## Al vacancy near the interface of pseudomorphic Al0.25Ga0.75N on GaN(0001), 6.1 Å deep in Al0.25Ga0.75N, from interface 2 (N-polar (000-1) GaN against Al0.25Ga0.75N), 4-fold N coordinated
hybrid DFT (HSE06) results
remark: one site in one model; the defect moves or rebonds away from this site; this method missed its lab check
isotropic 14N hyperfine splitting constant of the atom bearing the most spin density, in the +2 charge state: 66.8 MHz

## •N≡Si2Ga dangling bond with an added F, near the interface of Si3N4 on polar-face GaN, Ga-face (0001) GaN/a-Si3N4 interface 1, 1.1 Å into the Si3N4
hybrid DFT (HSE06) results
remark: one site in one model; the passivant doesn't stay bonded at the defect; the defect moves or rebonds away from this site; this method missed its lab check
isotropic 14N hyperfine splitting constant of the atom bearing the most spin density, in the -1 charge state: 36.6 MHz

## near-interfacial V_O defect with one N atom added, a-HfO2 on a-In2O3, 2.0 Å from interface 1 on the amorphous HfO2 side
hybrid DFT (HSE06) results
remark: one site in one model; this method missed its lab check
isotropic 14N hyperfine splitting constant of the atom bearing the most spin density, in the +2 charge state: 22.4 MHz